Relaxed structures from a DFT study of these cases:
- P on Si's site with added H near the interface of Si4O5N2 on Si(001)
- P on Si's site near the interface of Si4O5N2 on Si(001)

They can include metastable forms and reference structures, such as a clean host or a free molecule. Learned potentials proposed many of the starting structures, and made any amorphous part.

A periodic cell (H6N22O54PSi153, charge -1), relaxed in r2SCAN:
236
Lattice="11.5491 0 0 0 11.5491 0 -0.5436 -0.5228 28.8671" pbc="T T T"
O 10.908 7.293 0.163
O 0.399 11.347 0.276
O 3.3 11.323 0.307
Si 10.306 11.418 0.499
Si 9.295 3.839 0.569
O 5.142 6.022 0.582
Si 4.565 7.533 0.645
Si 4.941 11.254 0.625
Si 2.195 3.557 0.656
Si 5.195 3.281 0.828
Si 9.464 7.45 1.01
Si 2.268 7.586 1.013
Si 1.843 11.351 1.111
Si 9.556 1.784 1.805
O 5.558 8.077 1.815
Si 5.467 5.236 2.032
Si 1.786 5.523 2.019
Si 9.549 9.584 1.959
Si 5.483 1.453 2.131
Si 1.831 1.825 2.225
Si 9.37 5.513 2.225
Si 5.533 9.663 2.28
Si 1.814 9.424 2.372
Si 7.581 1.722 3.254
Si 11.347 1.856 3.406
Si 7.381 5.607 3.411
Si 11.394 5.559 3.423
Si 7.613 9.653 3.385
Si 3.644 5.558 3.499
Si 11.335 9.454 3.511
Si 3.692 1.725 3.622
Si 3.686 9.564 3.731
Si 7.483 3.652 4.73
Si 7.495 7.611 4.705
Si 7.58 -0.065 4.815
Si 11.347 7.497 4.812
Si 11.358 11.445 4.784
Si 3.688 3.685 4.911
Si 11.363 3.702 4.855
Si 3.69 7.512 4.87
Si 3.638 11.447 5.044
Si 9.401 7.534 6.139
Si 9.471 -0.107 6.194
Si 1.731 3.683 6.23
Si 5.634 3.678 6.214
Si 9.396 3.705 6.161
Si 1.729 7.535 6.184
Si 5.633 7.558 6.181
Si 5.652 11.428 6.218
Si 1.665 11.432 6.251
Si 5.636 5.628 7.545
Si 9.411 5.633 7.54
Si 1.704 9.473 7.533
Si 5.609 9.484 7.548
Si 9.438 9.479 7.509
Si 1.71 1.783 7.604
Si 5.614 1.771 7.586
Si 9.438 1.798 7.562
Si 1.733 5.626 7.567
Si 3.667 1.759 8.911
Si 7.522 1.76 8.94
Si 11.346 1.787 8.947
Si 3.687 5.634 8.907
Si 7.52 5.637 8.949
Si 11.35 5.636 8.922
Si 3.642 9.496 8.874
Si 7.53 9.493 8.909
Si 11.352 9.492 8.904
Si 3.647 -0.159 10.278
Si 7.51 -0.164 10.326
Si -0.195 -0.149 10.307
Si -0.179 3.702 10.293
Si 3.677 3.681 10.257
Si 7.515 3.683 10.273
Si -0.182 7.596 10.277
Si 3.649 7.589 10.253
Si 7.518 7.593 10.29
Si 9.431 3.647 11.615
Si 1.766 3.666 11.632
Si 5.591 3.689 11.623
Si 9.455 7.614 11.629
Si 5.557 7.658 11.613
Si 9.446 -0.15 11.687
Si 1.748 -0.143 11.667
Si 5.54 -0.149 11.665
Si 1.747 7.563 11.65
Si 9.473 5.619 12.839
Si 5.529 5.694 12.847
Si 5.561 1.765 13.016
Si 1.747 5.596 12.96
Si 1.779 9.492 13.029
Si 1.743 1.765 13.057
Si 9.436 1.765 13.057
Si 5.6 9.534 13.106
Si 9.436 9.497 13.077
Si 7.508 5.778 14.045
Si -0.222 5.449 14.251
Si 3.686 5.685 14.31
Si -0.186 1.719 14.443
Si 7.476 1.733 14.388
Si 3.676 1.804 14.431
Si -0.148 9.43 14.406
P 3.693 9.461 14.513
Si 7.532 9.63 14.545
Si 7.315 3.864 15.295
Si -0.131 7.373 15.531
Si 7.528 7.545 15.601
Si -0.197 -0.227 15.813
Si 3.739 -0.124 15.807
Si -0.269 3.627 15.837
Si 3.599 3.813 15.752
Si 3.743 7.473 15.898
Si 7.623 -0.015 16.06
Si 9.06 3.866 16.751
Si 5.609 4.447 16.807
Si 9.486 7.091 16.78
Si 1.672 6.891 16.931
Si 1.746 0.136 17.022
H 1.802 1.636 17.035
Si 5.793 6.791 16.959
Si 1.694 4.387 17.066
Si 5.595 -0.069 17.31
N 9.28 5.434 17.421
Si 9.676 -0.035 17.48
O 8.301 2.766 17.791
O 1.362 7.854 18.238
O 5.367 10.097 18.229
N 5.644 1.325 18.428
O 6.021 3.939 18.355
N 9.773 7.635 18.427
O 10.234 1.12 18.544
O 6.282 6.969 18.523
O 9.472 10.242 18.478
Si 6.893 2.591 18.603
O 1.978 3.713 18.551
Si 9.697 6.006 18.952
Si 1.841 -0.066 19.362
Si 9.384 8.938 19.429
O 11.127 5.435 19.467
N 3.556 -0.115 19.622
O 3.41 8.658 19.584
Si 4.425 9.929 19.565
Si 1.8 8.37 19.698
Si 4.537 1.308 19.792
N 1.044 1.481 19.948
Si 7.137 7.057 19.897
Si 10.865 1.322 20.04
Si 1.921 3.034 20.025
N 7.796 8.661 20.024
O 7.394 2.308 20.109
N 8.483 5.919 20.133
N 1.18 9.986 20.067
N 3.482 2.517 20.569
O 1.351 7.094 20.687
O 7.556 -0.309 20.815
Si 0.44 5.692 20.823
O 10.364 9.027 20.777
O 5.407 9.698 20.83
O 10.602 -0.002 20.924
O 10.146 2.504 20.898
H 6.145 6.831 20.949
O 1.322 4.285 20.978
Si 7.013 9.738 21.079
Si 7.043 1.178 21.238
Si -0.109 10.194 21.192
N 5.363 1.148 21.349
Si 9.011 5.642 21.737
N 10.745 5.862 22.036
H 2.892 0.521 22.091
Si 3.874 1.607 22.074
O 8.618 4.153 22.231
Si 9.251 2.67 22.265
O 7.994 1.649 22.458
O 8.097 6.693 22.565
O 7.317 9.27 22.614
O 0.535 10.375 22.68
Si 7.227 7.814 23.326
O 5.639 7.427 23.368
O 3.944 2.049 23.644
O 10.177 2.447 23.561
H 1.235 4.71 23.748
Si 10.956 6.161 23.724
O 10.799 7.748 24.07
Si 1.006 10.895 24.17
H 7.074 4.38 24.337
N 0.859 5.462 24.311
O 3.224 8.091 24.333
O 2.515 -0.065 24.37
O 9.642 5.536 24.463
O 0.057 0.563 24.634
Si 4.704 7.514 24.689
Si 3.581 1.044 24.917
Si 10.485 1.675 24.945
N 7.833 7.75 24.926
N 0.875 9.487 25.128
N 7.105 4.954 25.168
Si 8.38 6.087 25.325
Si 10.901 8.758 25.344
O 4.915 0.274 25.416
O 4.597 6.028 25.371
O 9.786 9.921 25.424
Si 2.195 8.505 25.541
O 9.204 0.926 25.595
N 5.374 8.623 25.818
O 10.995 2.797 25.976
Si 1.346 5.551 25.968
Si 7.054 8.834 26.038
N 7.269 10.556 26.019
O 3.027 1.957 26.13
Si 5.729 5.145 26.169
O 1.806 7.081 26.211
Si 8.897 11.02 26.241
O 2.476 4.473 26.391
O 2.957 9.39 26.645
Si 5.929 -0.078 26.655
O 10.875 7.917 26.718
N 5.094 3.673 26.79
N 8.866 6.158 26.947
Si 3.401 3.29 27.018
N 0.001 5.261 27.008
Si 4.449 9.106 27.172
O 6.489 1.302 27.294
Si -0.396 3.62 27.353
O 6.291 6.04 27.412
Si 10.454 6.514 27.43
O 7.449 8.385 27.554
O 9.226 11.014 27.829
Si 6.077 2.754 27.931
N 5.096 10.541 27.877
Si 7.622 6.799 27.956
O 0.73 2.836 28.189
O 4.36 7.881 28.203
O 9.889 3.597 28.323
O 7.435 3.45 28.461
H 1.204 7.311 28.525
N 3.19 2.986 28.727

A periodic cell (H6N22O54PSi153, net moment 1 μB), relaxed in r2SCAN:
236
Lattice="11.5491 0 0 0 11.5491 0 -0.5436 -0.5228 28.8671" pbc="T T T"
O 10.908 7.293 0.164
O 3.3 11.326 0.318
O 0.395 11.351 0.291
Si 10.3 11.419 0.497
Si 9.294 3.843 0.569
O 5.144 6.024 0.587
Si 4.567 7.535 0.649
Si 4.942 11.254 0.623
Si 2.193 3.557 0.652
Si 5.194 3.283 0.825
Si 9.463 7.449 1.006
Si 2.267 7.588 1.011
Si 1.843 11.352 1.116
Si 9.556 1.788 1.808
O 5.55 8.073 1.832
Si 5.466 5.236 2.034
Si 1.786 5.525 2.018
Si 9.547 9.582 1.958
Si 5.482 1.457 2.133
Si 1.831 1.828 2.229
Si 9.37 5.516 2.227
Si 5.53 9.664 2.283
Si 1.813 9.423 2.374
Si 7.58 1.723 3.259
Si 11.346 1.86 3.409
Si 7.382 5.607 3.414
Si 11.395 5.559 3.424
Si 7.612 9.654 3.386
Si 3.642 5.56 3.501
Si 11.333 9.456 3.51
Si 3.692 1.726 3.626
Si 3.683 9.568 3.734
Si 7.487 3.653 4.732
Si 7.493 7.612 4.703
Si 7.578 -0.065 4.816
Si 11.347 7.499 4.81
Si 11.356 11.448 4.781
Si 3.69 3.688 4.912
Si 11.365 3.705 4.858
Si 3.691 7.514 4.869
Si 3.635 11.45 5.047
Si 9.4 7.535 6.136
Si 9.471 -0.104 6.193
Si 1.734 3.685 6.232
Si 5.636 3.676 6.213
Si 9.4 3.706 6.166
Si 1.728 7.536 6.182
Si 5.633 7.559 6.18
Si 5.651 11.429 6.217
Si 1.661 -0.113 6.25
Si 5.64 5.63 7.547
Si 9.41 5.637 7.544
Si 1.702 9.476 7.531
Si 5.61 9.485 7.547
Si 9.438 9.48 7.509
Si 1.711 1.784 7.607
Si 5.617 1.77 7.588
Si 9.441 1.796 7.568
Si 1.734 5.63 7.57
Si 3.669 1.76 8.912
Si 7.523 1.761 8.944
Si 3.689 5.635 8.906
Si 11.35 5.639 8.925
Si 3.641 9.499 8.867
Si 7.53 9.494 8.908
Si 11.352 9.492 8.902
Si 11.351 1.786 8.953
Si 7.52 5.639 8.952
Si 3.651 7.595 10.247
Si -0.189 -0.154 10.309
Si 3.649 -0.16 10.274
Si 7.513 -0.163 10.326
Si -0.181 3.703 10.293
Si 3.678 3.682 10.256
Si 7.516 3.685 10.274
Si -0.18 7.599 10.277
Si 7.519 7.595 10.29
Si 9.431 3.649 11.616
Si 1.765 3.667 11.63
Si 5.591 3.689 11.623
Si 9.456 7.614 11.63
Si 5.557 7.66 11.614
Si 1.756 -0.147 11.674
Si 5.542 -0.147 11.665
Si 9.448 -0.148 11.686
Si 1.751 7.562 11.653
Si 9.475 5.62 12.84
Si 5.532 5.695 12.846
Si 5.562 1.767 13.017
Si 1.747 5.593 12.961
Si 1.785 9.486 13.047
Si 1.739 1.767 13.057
Si 9.437 1.768 13.058
Si 5.603 9.534 13.11
Si 9.44 9.499 13.073
Si 7.51 5.781 14.043
Si -0.221 5.446 14.251
Si 3.688 5.677 14.302
Si -0.188 1.719 14.442
Si 7.476 1.733 14.387
Si 3.671 1.804 14.426
Si -0.152 9.429 14.411
P 3.701 9.46 14.514
Si 7.539 9.631 14.54
Si 7.319 3.867 15.29
Si -0.133 7.37 15.53
Si 7.531 7.548 15.597
Si -0.196 -0.225 15.813
Si 3.736 -0.123 15.806
Si -0.271 3.624 15.838
Si 3.603 3.809 15.752
Si 3.74 7.466 15.887
Si 7.623 -0.011 16.062
Si 9.059 3.864 16.751
Si 5.611 4.447 16.804
Si 9.486 7.088 16.785
Si 1.67 6.894 16.932
Si 1.745 0.13 17.025
H 1.809 1.63 17.025
Si 5.794 6.799 16.958
Si 1.697 4.379 17.067
Si 5.594 -0.068 17.315
N 9.281 5.432 17.419
Si 9.675 -0.039 17.485
O 8.296 2.76 17.779
O 1.363 7.855 18.235
O 5.362 10.092 18.218
O 6.025 3.942 18.348
N 5.64 1.329 18.421
N 9.773 7.633 18.425
O 10.234 1.12 18.538
O 1.978 3.707 18.548
O 6.283 6.97 18.517
O 9.47 10.234 18.47
Si 6.893 2.59 18.602
Si 9.697 6.003 18.955
Si 1.841 -0.069 19.368
Si 9.383 8.935 19.431
O 11.129 5.434 19.462
N 3.557 -0.117 19.613
O 3.41 8.655 19.574
Si 4.424 9.926 19.562
Si 1.8 8.368 19.699
Si 4.535 1.308 19.792
N 1.043 1.477 19.943
Si 7.136 7.055 19.899
Si 10.864 1.32 20.039
Si 1.92 3.031 20.027
N 7.795 8.659 20.021
O 7.396 2.306 20.104
N 8.481 5.916 20.13
N 1.181 9.983 20.069
N 3.481 2.515 20.567
O 1.351 7.09 20.682
O 7.555 -0.31 20.807
Si 0.439 5.69 20.823
O 10.364 9.024 20.774
O 5.408 9.696 20.823
O 10.599 -0.008 20.914
O 10.145 2.502 20.895
H 6.138 6.826 20.944
O 1.32 4.282 20.973
Si 7.013 9.737 21.079
Si 7.045 1.176 21.236
Si -0.11 10.192 21.194
N 5.364 1.147 21.344
Si 9.009 5.641 21.739
N 10.745 5.862 22.033
H 2.895 0.517 22.087
Si 3.877 1.606 22.075
O 8.617 4.151 22.228
Si 9.252 2.669 22.265
O 7.997 1.646 22.454
O 8.094 6.694 22.56
O 7.318 9.27 22.612
O 0.532 10.378 22.68
Si 7.226 7.815 23.326
O 5.638 7.43 23.369
O 3.947 2.046 23.644
O 10.178 2.445 23.559
Si 10.956 6.161 23.723
H 1.228 4.701 23.753
O 10.799 7.747 24.07
Si 1.006 10.896 24.172
H 7.074 4.378 24.338
N 0.858 5.461 24.311
O 3.223 8.094 24.335
O 2.515 -0.065 24.369
O 9.64 5.535 24.459
O 0.058 0.564 24.638
Si 4.703 7.515 24.689
Si 3.581 1.042 24.917
Si 10.484 1.675 24.945
N 7.833 7.75 24.926
N 0.874 9.488 25.13
N 7.104 4.954 25.168
Si 8.38 6.085 25.323
Si 10.901 8.758 25.344
O 4.915 0.275 25.419
O 4.596 6.029 25.372
O 9.786 9.921 25.426
Si 2.194 8.506 25.543
O 9.203 0.927 25.595
N 5.374 8.622 25.822
O 10.99 2.799 25.977
Si 1.346 5.552 25.968
Si 7.055 8.834 26.039
N 7.269 10.556 26.022
O 3.026 1.956 26.131
Si 5.728 5.146 26.167
O 1.805 7.081 26.213
Si 8.897 11.021 26.24
O 2.474 4.473 26.394
Si 5.93 -0.077 26.655
O 10.874 7.918 26.72
O 2.956 9.386 26.652
N 5.094 3.674 26.792
N 8.865 6.156 26.947
Si 3.4 3.29 27.015
N 0.002 5.261 27.011
Si 4.449 9.106 27.174
O 6.49 1.302 27.299
Si -0.398 3.621 27.352
O 6.289 6.038 27.414
Si 10.454 6.514 27.428
O 7.45 8.384 27.556
O 9.225 11.017 27.831
Si 6.077 2.756 27.928
N 5.096 10.542 27.88
Si 7.621 6.797 27.952
O 0.724 2.832 28.192
O 4.367 7.889 28.216
O 9.89 3.601 28.329
O 7.432 3.451 28.47
H 1.203 7.314 28.525
N 3.188 2.986 28.728

A periodic cell (H6N22O54PSi153, charge +1), relaxed in r2SCAN:
236
Lattice="11.5491 0 0 0 11.5491 0 -0.5436 -0.5228 28.8671" pbc="T T T"
O 10.909 7.294 0.165
O 3.302 11.328 0.327
O 0.393 11.353 0.301
Si 10.299 11.419 0.496
Si 2.193 3.557 0.65
Si 9.294 3.845 0.567
O 5.15 6.025 0.593
Si 4.945 11.254 0.622
Si 4.571 7.535 0.652
Si 5.193 3.283 0.822
Si 9.464 7.448 1.002
Si 2.269 7.586 1.01
Si 1.843 11.352 1.119
Si 9.557 1.79 1.808
O 5.546 8.07 1.846
Si 5.468 5.234 2.035
Si 1.788 5.525 2.018
Si 9.548 9.58 1.956
Si 5.484 1.458 2.135
Si 1.833 1.829 2.232
Si 9.373 5.517 2.228
Si 5.531 9.664 2.284
Si 1.814 9.421 2.374
Si 7.582 1.722 3.262
Si 11.347 1.861 3.41
Si 7.386 5.604 3.417
Si 11.398 5.558 3.426
Si 7.614 9.653 3.386
Si 3.644 5.561 3.502
Si 11.333 9.455 3.509
Si 3.693 1.726 3.627
Si 3.683 9.568 3.735
Si 7.495 3.65 4.737
Si 7.494 7.611 4.701
Si 7.579 -0.066 4.815
Si 11.349 7.499 4.808
Si 11.356 11.448 4.778
Si 3.694 3.688 4.913
Si 11.37 3.704 4.861
Si 3.693 7.514 4.869
Si 3.635 11.449 5.047
Si 9.401 7.533 6.135
Si 1.66 -0.112 6.247
Si 9.472 -0.106 6.191
Si 1.739 3.684 6.234
Si 5.639 3.673 6.213
Si 9.409 3.702 6.173
Si 1.729 7.535 6.181
Si 5.635 7.557 6.179
Si 5.652 11.428 6.215
Si 5.644 5.63 7.548
Si 9.413 5.638 7.548
Si 1.701 9.477 7.528
Si 5.612 9.483 7.545
Si 9.439 9.479 7.509
Si 1.716 1.781 7.608
Si 5.621 1.766 7.589
Si 9.449 1.786 7.577
Si 1.737 5.631 7.573
Si 3.674 1.759 8.912
Si 7.526 1.757 8.947
Si 3.692 5.633 8.907
Si 11.353 5.639 8.931
Si 3.642 9.499 8.859
Si 7.53 9.492 8.907
Si 11.354 9.489 8.901
Si 11.364 1.778 8.963
Si 7.522 5.637 8.954
Si 3.653 7.6 10.239
Si -0.18 -0.167 10.318
Si 3.653 -0.165 10.27
Si 7.517 -0.166 10.326
Si -0.183 3.699 10.292
Si 3.679 3.68 10.254
Si 7.518 3.684 10.273
Si -0.177 7.6 10.279
Si 7.523 7.595 10.287
Si 9.431 3.649 11.616
Si 1.766 3.662 11.626
Si 5.593 3.686 11.619
Si 9.457 7.612 11.631
Si 5.559 7.656 11.611
Si 1.773 -0.155 11.689
Si 5.544 -0.148 11.664
Si 9.45 -0.145 11.687
Si 1.759 7.554 11.658
Si 9.477 5.619 12.84
Si 5.54 5.691 12.842
Si 5.563 1.767 13.017
Si 1.744 5.583 12.96
Si 1.734 1.767 13.058
Si 9.435 1.771 13.06
Si 1.794 9.469 13.079
Si 5.608 9.528 13.113
Si 9.442 9.502 13.068
Si 7.514 5.784 14.039
Si -0.221 5.442 14.25
Si 3.691 5.659 14.286
Si -0.191 1.721 14.444
Si 7.473 1.735 14.389
Si 3.667 1.803 14.42
Si -0.16 9.429 14.423
P 3.71 9.458 14.516
Si 7.548 9.634 14.537
Si 7.32 3.874 15.287
Si -0.14 7.366 15.529
Si 7.534 7.553 15.592
Si -0.198 -0.22 15.815
Si 3.727 -0.123 15.808
Si -0.274 3.624 15.841
Si 3.606 3.803 15.753
Si 3.732 7.456 15.859
Si 7.622 -0.004 16.066
Si 9.056 3.865 16.753
Si 5.609 4.454 16.802
Si 9.482 7.088 16.792
Si 1.665 6.901 16.93
Si 1.74 0.125 17.033
H 1.824 1.625 17.014
Si 5.793 6.816 16.953
Si 1.7 4.372 17.068
Si 5.592 -0.066 17.321
N 9.277 5.432 17.417
Si 9.674 -0.04 17.493
O 8.288 2.757 17.768
O 1.365 7.864 18.227
O 5.354 10.089 18.207
O 6.026 3.949 18.341
N 5.633 1.335 18.414
N 9.772 7.633 18.425
O 10.233 1.122 18.535
O 1.977 3.704 18.545
O 6.281 6.977 18.509
O 9.467 10.228 18.464
Si 6.888 2.593 18.601
Si 9.694 6.002 18.959
Si 1.838 -0.068 19.378
Si 9.38 8.933 19.436
O 11.128 5.434 19.456
N 3.556 -0.115 19.607
O 3.408 8.655 19.565
Si 4.421 9.926 19.561
Si 1.799 8.369 19.7
Si 4.531 1.311 19.795
N 1.04 1.478 19.941
Si 7.131 7.056 19.9
Si 10.86 1.321 20.043
Si 1.918 3.031 20.03
N 7.791 8.659 20.019
O 7.393 2.306 20.098
N 8.475 5.916 20.128
N 1.179 9.983 20.069
N 3.479 2.516 20.567
O 1.348 7.09 20.672
O 7.553 -0.308 20.799
Si 0.434 5.69 20.822
O 10.364 9.023 20.773
O 5.407 9.698 20.817
O 10.595 -0.011 20.908
O 10.142 2.503 20.893
H 6.125 6.826 20.935
O 1.316 4.283 20.968
Si 7.012 9.74 21.08
Si 7.045 1.177 21.235
Si -0.112 10.192 21.198
N 5.363 1.149 21.34
Si 9.004 5.643 21.741
N 10.741 5.865 22.03
H 2.896 0.518 22.084
Si 3.878 1.607 22.079
O 8.612 4.152 22.224
Si 9.25 2.672 22.267
O 7.996 1.647 22.451
O 8.087 6.701 22.552
O 7.316 9.274 22.611
O 0.532 10.38 22.68
Si 7.224 7.819 23.328
O 5.636 7.436 23.368
O 3.95 2.046 23.645
O 10.177 2.45 23.559
Si 10.955 6.164 23.723
H 1.212 4.689 23.761
O 10.801 7.749 24.07
Si 1.006 10.898 24.174
H 7.07 4.377 24.34
N 0.856 5.461 24.309
O 3.223 8.1 24.337
O 2.516 -0.063 24.367
O 9.635 5.538 24.452
O 0.057 0.566 24.634
Si 4.701 7.518 24.69
Si 3.581 1.042 24.92
Si 10.484 1.678 24.945
N 7.832 7.751 24.926
N 0.874 9.491 25.131
N 7.102 4.955 25.169
Si 8.378 6.086 25.323
Si 10.901 8.761 25.345
O 4.915 0.275 25.422
O 4.593 6.032 25.372
O 9.785 9.923 25.426
Si 2.193 8.508 25.545
O 9.203 0.93 25.596
N 5.374 8.623 25.825
O 10.993 2.8 25.976
Si 1.345 5.553 25.966
Si 7.056 8.836 26.041
N 7.269 10.557 26.024
O 3.026 1.956 26.133
Si 5.725 5.149 26.166
O 1.803 7.082 26.212
Si 8.897 11.023 26.238
O 2.472 4.473 26.395
Si 5.931 -0.075 26.656
O 10.873 7.92 26.721
O 2.954 9.383 26.66
N 5.092 3.676 26.793
N 8.865 6.156 26.947
Si 3.398 3.291 27.013
N 0.002 5.262 27.012
Si 4.45 9.106 27.175
O 6.491 1.304 27.302
Si -0.399 3.623 27.351
O 6.286 6.04 27.415
Si 10.454 6.516 27.427
O 7.452 8.385 27.558
O 9.226 11.02 27.831
Si 6.077 2.758 27.925
Si 7.619 6.797 27.949
N 5.097 10.545 27.883
O 0.72 2.831 28.197
O 4.375 7.895 28.227
O 9.89 3.602 28.329
O 7.428 3.455 28.477
H 1.206 7.31 28.522
N 3.187 2.988 28.73

A periodic cell (H6N22O54PSi153, charge +1), relaxed in HSE06:
236
Lattice="11.5491 0 0 0 11.5491 0 -0.5436 -0.5228 28.8671" pbc="T T T"
O 10.914 7.281 0.161
O 3.3 11.321 0.347
O 0.39 11.353 0.329
Si 10.299 11.417 0.519
Si 9.298 3.831 0.571
O 5.153 6.031 0.616
Si 4.941 11.249 0.63
Si 2.195 3.563 0.661
Si 4.573 7.539 0.678
Si 5.18 3.29 0.828
Si 9.473 7.443 0.998
Si 2.273 7.582 1.038
Si 1.843 11.352 1.137
Si 9.564 1.788 1.828
O 5.547 8.074 1.869
Si 1.797 5.521 2.043
Si 9.555 9.573 1.968
Si 5.48 1.461 2.137
Si 5.466 5.235 2.051
Si 1.841 1.831 2.242
Si 9.38 5.512 2.227
Si 5.531 9.666 2.298
Si 1.815 9.421 2.392
Si 7.582 1.721 3.267
Si 11.355 1.862 3.422
Si 7.393 5.599 3.424
Si 11.4 5.556 3.436
Si 7.619 9.65 3.393
Si 3.649 5.562 3.521
Si 11.335 9.453 3.524
Si 3.699 1.726 3.638
Si 3.686 9.57 3.749
Si 7.499 3.647 4.743
Si 7.499 7.608 4.706
Si 7.583 -0.066 4.82
Si 11.352 7.496 4.818
Si 11.361 11.448 4.786
Si 3.7 3.687 4.925
Si 11.374 3.704 4.871
Si 3.697 7.516 4.88
Si 3.64 11.451 5.058
Si 9.404 7.532 6.141
Si 9.476 -0.106 6.195
Si 1.744 3.685 6.241
Si 5.647 3.672 6.221
Si 9.412 3.7 6.18
Si 1.733 7.534 6.188
Si 5.642 7.557 6.185
Si 5.659 11.427 6.22
Si 1.663 -0.112 6.254
Si 1.705 9.477 7.532
Si 5.619 9.484 7.549
Si 9.443 9.479 7.511
Si 1.72 1.781 7.613
Si 5.628 1.765 7.594
Si 9.454 1.785 7.582
Si 1.742 5.631 7.579
Si 5.65 5.63 7.552
Si 9.417 5.637 7.552
Si 3.679 1.758 8.913
Si 3.698 5.633 8.909
Si 11.357 5.639 8.933
Si 3.647 9.5 8.86
Si 7.536 9.493 8.909
Si 11.358 9.489 8.902
Si 7.532 1.755 8.951
Si 11.368 1.778 8.966
Si 7.527 5.637 8.957
Si 3.658 7.601 10.239
Si -0.174 -0.167 10.32
Si 3.659 -0.165 10.271
Si 7.523 -0.168 10.329
Si -0.177 3.699 10.291
Si 3.685 3.68 10.252
Si 7.524 3.683 10.272
Si -0.172 7.602 10.279
Si 7.529 7.596 10.288
Si 9.437 3.649 11.614
Si 1.771 3.663 11.622
Si 5.599 3.683 11.615
Si 9.463 7.614 11.629
Si 5.564 7.657 11.608
Si 1.779 -0.155 11.688
Si 5.549 -0.149 11.663
Si 9.456 -0.145 11.688
Si 1.764 7.556 11.655
Si 9.485 5.62 12.833
Si 5.545 5.689 12.831
Si 5.569 1.767 13.013
Si 1.75 5.584 12.954
Si 1.739 1.77 13.054
Si 9.442 1.773 13.056
Si 1.8 9.469 13.08
Si 5.612 9.527 13.113
Si 9.447 9.502 13.068
Si 7.519 5.784 14.025
Si -0.214 5.445 14.243
Si 3.699 5.656 14.274
Si -0.185 1.726 14.438
Si 7.479 1.735 14.383
Si 3.672 1.804 14.412
Si -0.155 9.43 14.421
P 3.714 9.455 14.511
Si 7.553 9.635 14.535
Si 7.327 3.877 15.275
Si -0.134 7.365 15.526
Si 7.542 7.546 15.577
Si 3.612 3.804 15.739
Si -0.195 -0.214 15.807
Si 3.728 -0.123 15.796
Si -0.27 3.63 15.831
Si 3.744 7.45 15.842
Si 7.623 -0.001 16.06
Si 9.059 3.869 16.745
Si 5.615 4.454 16.785
Si 9.484 7.079 16.782
Si 5.805 6.813 16.944
Si 1.679 6.895 16.915
Si 1.743 0.143 17.019
H 1.829 1.643 16.978
Si 1.708 4.373 17.054
Si 5.587 -0.059 17.314
N 9.285 5.43 17.416
Si 9.677 -0.035 17.485
O 8.282 2.753 17.744
O 1.398 7.853 18.215
O 5.35 10.101 18.199
O 6.026 3.944 18.32
N 5.627 1.341 18.399
N 9.761 7.636 18.41
O 9.467 10.227 18.443
O 10.233 1.118 18.534
O 1.98 3.708 18.532
O 6.298 6.982 18.495
Si 6.886 2.591 18.583
Si 9.694 6.012 18.956
Si 1.843 -0.059 19.364
Si 9.383 8.94 19.422
O 11.126 5.452 19.458
N 3.558 -0.106 19.594
O 3.419 8.665 19.564
Si 4.425 9.939 19.555
Si 1.814 8.371 19.687
Si 4.53 1.321 19.782
N 1.044 1.484 19.924
Si 7.14 7.069 19.89
Si 10.867 1.317 20.038
Si 1.919 3.039 20.017
N 7.798 8.672 20.014
N 1.191 9.986 20.048
O 7.395 2.299 20.076
N 8.481 5.932 20.128
N 3.476 2.519 20.557
O 1.356 7.098 20.663
O 10.379 9.028 20.746
O 7.554 -0.304 20.815
Si 0.438 5.704 20.817
O 5.413 9.712 20.805
O 10.617 -0.016 20.899
O 10.149 2.485 20.903
H 6.127 6.843 20.922
O 1.317 4.294 20.951
Si 7.014 9.744 21.079
Si 7.042 1.185 21.224
Si -0.094 10.187 21.182
N 5.362 1.163 21.321
Si 9.011 5.653 21.74
N 10.748 5.884 22.029
H 2.902 0.514 22.072
Si 3.878 1.607 22.067
O 8.636 4.156 22.21
Si 9.251 2.671 22.269
O 7.981 1.668 22.44
O 8.079 6.697 22.55
O 7.306 9.265 22.605
O 0.548 10.366 22.665
Si 7.214 7.814 23.325
O 5.628 7.434 23.372
O 3.957 2.036 23.634
O 10.155 2.436 23.573
H 1.225 4.712 23.744
Si 10.953 6.17 23.724
O 10.797 7.75 24.085
Si 1.008 10.888 24.162
N 0.846 5.458 24.31
O 3.226 8.087 24.346
O 2.509 -0.054 24.359
H 7.074 4.37 24.352
O 9.627 5.546 24.439
O 0.043 0.546 24.612
Si 4.705 7.512 24.7
Si 3.584 1.04 24.912
Si 10.482 1.658 24.95
N 7.82 7.75 24.924
N 0.88 9.484 25.125
N 7.107 4.954 25.174
Si 8.376 6.092 25.317
O 4.907 0.262 25.422
O 4.607 6.029 25.38
Si 10.908 8.756 25.359
Si 2.194 8.494 25.549
O 9.785 9.906 25.464
O 9.211 0.911 25.616
N 5.37 8.618 25.837
O 11.008 2.769 25.985
Si 1.339 5.542 25.964
Si 7.051 8.832 26.046
N 7.266 10.553 26.041
O 3.043 1.961 26.124
Si 5.736 5.147 26.175
O 1.801 7.068 26.212
Si 8.896 11.012 26.265
O 2.47 4.466 26.389
Si 5.919 -0.084 26.66
O 10.896 7.908 26.729
O 2.951 9.362 26.669
N 5.096 3.679 26.803
N 8.873 6.165 26.937
Si 3.402 3.293 27.012
N -0.004 5.246 27.006
Si 4.446 9.097 27.188
O 6.464 1.298 27.308
Si -0.405 3.608 27.352
O 6.301 6.03 27.425
Si 10.461 6.507 27.425
O 7.452 8.379 27.557
Si 6.067 2.751 27.935
Si 7.632 6.796 27.944
N 5.087 10.539 27.89
O 9.219 11.015 27.858
O 0.704 2.84 28.226
O 9.869 3.583 28.309
O 4.373 7.901 28.253
O 7.418 3.424 28.508
H 1.212 7.287 28.547
N 3.181 2.994 28.728
